First-principles data

optB88-vdW run on HfGe3O8 (C2/m, monoclinic), neutral H interstitial defect, 36-atom cell, from the pure elements (remark: doubtful: it includes the strain energy of another functional's geometry) finished: formation enthalpy = 1.58 eV